Calculated properties

1. tetragonal FeNi(100)/monoclinic Zn3Mo2O9(001) junction: r²SCAN+rVV10 (remark: this method failed a lab check: work of separation) ideal work of separation (W_sep) 1.50 J m-2
2. ZnBaS2 in Pnma, partner: Ag(001), face: (0 0 1): r2SCAN work of adhesion at the interface with Ag(001) calculated with the r2SCAN functional 0.54 J m-2, ratio of work of adhesion to work of cohesion for the interface with Ag(001) (DFT-r2SCAN) 0.27, specific interfacial energy in contact with silver (001) using the r2SCAN functional 1.05 J m-2
3. P63/mmc Mo2GaC(0001) on P-4m2 Ga2AsP(112) [zincblende (110)]: r²SCAN+rVV10 shortest film–substrate distance 2.39 Å, interfacial dipole shift 0.507 eV
4. La3AsO6 in Cmc21: r2SCAN average volume per atom 17 Å3/atom
5. α-Bi2Ti4O11(201)/trigonal HfSe2(0001) heterointerface, fit 2: r²SCAN+rVV10 with HSE06 band edges valence-band edge of Bi2Ti4O11 above that of HfSe2 -1.86 eV, conduction-band edge of Bi2Ti4O11 above that of HfSe2 0.697 eV
6. tetragonal Ba2ZnN2(001)/orthorhombic SrZrO3(010) junction: r²SCAN+rVV10 ideal work of separation (W_sep) 2.81 J m-2, shortest film–substrate distance 2.20 Å, interfacial dipole shift -2.83 eV
7. orthorhombic LaScO3(001)/cubic SrTiO3(110) junction, fit 2: r²SCAN+rVV10 ideal work of separation (W_sep) 2.86 J m-2, shortest film–substrate distance 1.95 Å, interfacial dipole shift 0.00687 eV
8. B2 ErMg(100)/TiSi2(111) [Fddd] junction: r²SCAN+rVV10 ideal work of separation (W_sep) 3.20 J m-2, shortest film–substrate distance 2.71 Å, work function of ErMg minus that of TiSi2 -1.48 eV
9. C15 NdMg2(100)/monoclinic Ni3Sn4(001) junction: r²SCAN+rVV10 ideal work of separation (W_sep) 2.19 J m-2, shortest film–substrate distance 2.57 Å, work function of NdMg2 minus that of Ni3Sn4 -1.31 eV
10. tetragonal Rb2HgO2(110)/cubic Si(111) heterointerface, fit 3: r²SCAN+rVV10 with HSE06 band edges valence-band edge of Rb2HgO2 above that of Si -1.90 eV, conduction-band edge of Rb2HgO2 above that of Si 0.380 eV
11. P63/mmc Na3Sb(10-11) on Fm-3m RbI(100): r²SCAN+rVV10 with HSE06 band edges valence-band edge of Na3Sb above that of RbI 3.29 eV, conduction-band edge of Na3Sb above that of RbI -0.432 eV
12. Fm-3m Pd(111) on I41/amd TiO2(101), fit 2: r²SCAN+rVV10 (remark: this method failed a lab check: work of separation) ideal work of separation (W_sep) 0.992 J m-2